First-principles data

According to r²SCAN, an O atom (neighbours Ga at 1.97 Å (which has 4 O), Zn at 2.04 Å (4 O), Zn at 2.09 Å (4 O), In at 2.17 Å (4 O); 3.3 Å from the defect) at an O vacancy holding one H (charge 0; as H on metal; the missing O was bonded to 2 In, 1 Ga and 1 Zn; nearest metals Ga at 2.1 Å, In at 2.2 Å, Zn at 2.3 Å, In at 2.3 Å and Zn at 3.3 Å) in am-InGaZnO4 (remark: not checked against measurements; a learned potential made the glass; the structure isn't a minimum in HSE06; it may ionize in a larger cell; this form is never the stable one in HSE06) has an isotropic ¹⁷O hyperfine coupling of -52.9 MHz, a principal ¹⁷O hyperfine value (smallest in size) of -44.0 MHz, a principal ¹⁷O hyperfine value (middle in size) of -44.1 MHz and a principal ¹⁷O hyperfine value (largest in size) of -70.5 MHz.